Computed values

| Crystal | Space group | System | Theory | Lowest of the three local vibrational mode energies of H (host atoms fixed) [meV] | Energy quantum of the second-highest of the three localised hydrogen vibrations with the host held fixed [meV] | Energy of the highest of the three local vibrational modes of H in a frozen host lattice [meV] |
|---|---|---|---|---|---|---|
| tantalum nitride (TaN) | P-6m2, #187 | H_i, energetically preferred site, H with 3 Ta and 6 N neighbors | DFT (r2SCAN) | 97 | 262 | 262 |